First-principles data

At the r2SCAN level, an ultrathin sheet of GeIn₂Te₄ (strained -1.5% along both in-plane axes) shows an average nearest-neighbor distance ⟨dNN⟩ of 2.896 Å, a vertical distance between the top and bottom atoms of 10.50 Å, a distance from indium to the closest atom in its first coordination shell of 2.852 Å and a d_max from In to its first coordination shell of 3.167 Å. According to GFN1-xTB (tight binding), ordered W₀.₂₅Mo₀.₇₅S₂ (Pmm2) (remark: doubtful: it relaxed to a cell whose proportions differ from the given one's by over 8%) has a cell volume per atom of 17.6 Å³ per atom.